DFT results

r2SCAN+rVV10 run on SiO₂ (amorphous), one CH4 molecule, at one cell's bottleneck, in a ring of 8 Si and 8 O atoms, centred 2.02 Å from the nearest atom of the undisturbed glass, closest contact H to O 2.14 Å (remark: not checked against measurements; a learned potential made the glass) finished: activation energy for permeation, from the gas phase to the top of the easiest path through the glass = 1.44 eV, bottleneck energy of the easiest diffusion path through the glass, relative to the most stable site = 1.78 eV, ΔE_ZPE for the barrier to permeation = 0.13 eV